First-principles data

formula, symmetry, functional, remark, energy of mixing from GaIn2N3 and GaSc2N3 in the Imm2 structure [meV/atom]
Ga₂ScIn₃N₆, "P1, No. 1", SOGGA11, doubtful: it includes the strain energy of another functional's geometry, -3.206